Calculated properties

With HSE06, we obtain for Zn2VIO7 in Pc a calculated band gap of 4.24 eV.

Calculations on NdSe$_4$SmTl$_2$ in P2/m, no. 10 with r2SCAN+rVV10 shifted to the HSE06 gap yield a refractive index at 589 nm (along b) of 2.98, a refractive index at 589 nm (along a) of 2.98 and a refractive index at 589 nm (perpendicular to the ab plane) of 3.04.

With r2SCAN+U, we obtain for RbK2Cu2F7 in I4/mmm a mean Bader basin volume (Rb) of 21.2 Å³, a mean Bader basin volume (K) of 19.2 Å³, a mean Bader basin volume (Cu) of 8.6 Å³ and a mean Bader basin volume (F) of 14.0 Å³.

Calculations on Cs$_2$PaSe$_3$ in C2/m, no. 12 with r2SCAN+rVV10 yield a sizes of spin moments (with spin-orbit coupling, Pa) of 0.91 μB.